Computed values

Task: estimate the DFT-r2SCAN result for Tl substituting for Au at the Σ9 (221)[1-10] symmetric tilt grain boundary in fcc Au (one Tl atom per 0.51 nm² of boundary, pulled along its normal at 0 K with the lateral lattice held, 76-site bicrystal 5.8 Å across at its narrowest with boundaries 13 Å apart, strain counted from the clean bicrystal's length) (remark: not fully relaxed).
Answer: centre-to-nearest-nucleus radius of the biggest void at 18% elongation 3.6 Å and peak sideways sliding between neighbouring atoms at ε = 18% 3.2 Å